With PBEsol ΔSCF on r2SCAN+rVV10 geometries, we obtain for a C atom (bonded to 3 H and N; one of 2 alike) of intact adsorbed 1,3-dimethylimidazol-2-ylidene on dehydrated amorphous SiO2 with strained, exposed Si sites and 1.4 free OH/nm² (areal coverage of 0.69 per square nanometer) (remark: not checked against measurements; one small patch, and a learned potential made the glass; the surface is metastable, as it has a lower form) a core-level C 1s binding-energy shift (relative to C bonded to 3 H and N in gaseous IMe) of 0.50 eV.